Computed values

| crystal | functional | remark | bond strength (BDE, 0 K) [eV] |
|---|---|---|---|
| gas-phase dissociation Sn(OMe)2 → Sn(OMe) + OCH3 | B2GP-PLYP-D3(BJ)//ωB97X-D3(BJ) | not checked against measurements | 3.57 |
| gas-phase dissociation IrCp(CO)(SMe2) → IrCp(SMe2) + CO | PBE0-D3(BJ)//ωB97X-D3(BJ) | not checked against measurements; a ground state's spin is unsure | 3.12 |